crystal  space group  method  result
ScZrAg$_6$  Pmm2, No. 25  r²SCAN  states at the Fermi level per eV per atom of its element (Sc 3d) 0.92; states at the Fermi level per eV per atom of its element (Zr 4d) 1.63; states at the Fermi level per eV per atom of its element (Ag 4d) 0.055
La$_4$MnSn$_8$  Pmm2, No. 25  r²SCAN  states at the Fermi level per eV per atom of its element (La 5d) 0.44; states at the Fermi level per eV per atom of its element (La 4f) 0.072; states at the Fermi level per eV per atom of its element (Mn 3d) 0.39; states at the Fermi level per eV per atom of its element (Sn 5s) 0.028; states at the Fermi level per eV per atom of its element (Sn 5p) 0.29
Ta$_2$Rh$_5$Ga  Pbam, No. 55  r²SCAN  states at the Fermi level per eV per atom of its element (Ta 5d) 0.15; states at the Fermi level per eV per atom of its element (Rh 4d) 0.10; states at the Fermi level per eV per atom of its element (Ga 4s) 0.018; states at the Fermi level per eV per atom of its element (Ga 4p) 0.073
Y$_2$Au$_4$CdIn  P4/mmm, No. 123  r²SCAN  states at the Fermi level per eV per atom of its element (Y 4d) 0.90; states at the Fermi level per eV per atom of its element (Au 5d) 0.083; states at the Fermi level per eV per atom of its element (Cd 4d) 0.008; states at the Fermi level per eV per atom of its element (In 5s) 0.036; states at the Fermi level per eV per atom of its element (In 5p) 0.55
HfZnGa  C2/m, No. 12  r²SCAN  states at the Fermi level per eV per atom of its element (Hf 5d) 0.68; states at the Fermi level per eV per atom of its element (Zn 3d) 0.016; states at the Fermi level per eV per atom of its element (Ga 4s) 0.015; states at the Fermi level per eV per atom of its element (Ga 4p) 0.14
Ag$_2$FeF$_6$  C2/m, No. 12  r²SCAN+U  states at the Fermi level per eV per atom of its element (Ag 4d) 1.27; states at the Fermi level per eV per atom of its element (Fe 3d) 0.086; states at the Fermi level per eV per atom of its element (F 2p) 0.21
CrAs$_3$  Im-3, No. 204  r²SCAN  states at the Fermi level per eV per atom of its element (Cr 3d) 0.11; states at the Fermi level per eV per atom of its element (As 4s) 0.017; states at the Fermi level per eV per atom of its element (As 4p) 0.10
Y$_3$Zn$_3$In$_2$  Cmcm, No. 63  r²SCAN  states at the Fermi level per eV per atom of its element (Y 4d) 1.14; states at the Fermi level per eV per atom of its element (Zn 3d) 0.016; states at the Fermi level per eV per atom of its element (In 5s) 0.020; states at the Fermi level per eV per atom of its element (In 5p) 0.33
La$_2$Ag$_4$Zn$_3$  Fmmm, No. 69  r²SCAN  states at the Fermi level per eV per atom of its element (La 5d) 1.08; states at the Fermi level per eV per atom of its element (La 4f) 0.11; states at the Fermi level per eV per atom of its element (Ag 4d) 0.036; states at the Fermi level per eV per atom of its element (Zn 3d) 0.009
CaMg2BiN  P4/mmm  r²SCAN  states at the Fermi level per eV per atom of its element (Ca 3d) 0.00; states at the Fermi level per eV per atom of its element (Bi 6s) 0.00; states at the Fermi level per eV per atom of its element (Bi 6p) 0.004; states at the Fermi level per eV per atom of its element (N 2p) 0.001
HfNb$_2$Mo$_3$  P4/mmm, No. 123  r²SCAN  states at the Fermi level per eV per atom of its element (Hf 5d) 0.77; states at the Fermi level per eV per atom of its element (Nb 4d) 0.58; states at the Fermi level per eV per atom of its element (Mo 4d) 1.06
V$_5$Mo$_6$Al  Cmmm, No. 65  r²SCAN  states at the Fermi level per eV per atom of its element (V 3d) 0.98; states at the Fermi level per eV per atom of its element (Mo 4d) 0.56; states at the Fermi level per eV per atom of its element (Al 3p) 0.27
Pd$_2$Pt$_{12}$B$_5$  C2/m, No. 12  r²SCAN  states at the Fermi level per eV per atom of its element (Pd 4d) 0.58; states at the Fermi level per eV per atom of its element (Pt 5d) 0.54; states at the Fermi level per eV per atom of its element (B 2p) 0.16
Mo5B2As  I4/mcm  r²SCAN  states at the Fermi level per eV per atom of its element (Mo 4d) 0.92; states at the Fermi level per eV per atom of its element (B 2p) 0.092; states at the Fermi level per eV per atom of its element (As 4s) 0.027; states at the Fermi level per eV per atom of its element (As 4p) 0.086
Sc$_4$MgPt$_5$  P4/mmm, No. 123  r²SCAN  states at the Fermi level per eV per atom of its element (Sc 3d) 0.46; states at the Fermi level per eV per atom of its element (Pt 5d) 0.22
Tl2UTe3O12  R-3m  r²SCAN  states at the Fermi level per eV per atom of its element (Tl 6s) 0.005; states at the Fermi level per eV per atom of its element (Tl 6p) 0.013; states at the Fermi level per eV per atom of its element (U 6d) 0.045; states at the Fermi level per eV per atom of its element (U 5f) 0.33; states at the Fermi level per eV per atom of its element (Te 5s) 0.16; states at the Fermi level per eV per atom of its element (Te 5p) 0.016